First-principles data

DD-PBE0 on HSE06 geometries predicts that a pair made of In-site W and an In vacancy defect in IGZO (InGaZnO4) in P2/m (Ga and Zn ordered in rows, charge -1, spin 1/2, on the In site with 6 O at a mean 2.19 Å and the In site with 6 O at a mean 2.19 Å, about C1 symmetry, nucleus: W with 6 O at 1.81 to 2.16 Å, part of the defect and with the most spin) (remark: transition-metal guests' couplings missed their lab check; sensitive to the k-mesh; much of the isotropic part may be the PAW potential's error; the PAW potential made test molecules' isotropic parts too large; the orbital term is left out, and may be large; the isotropic part lacks core polarization) has an A_iso(¹⁸³W) of -163 MHz.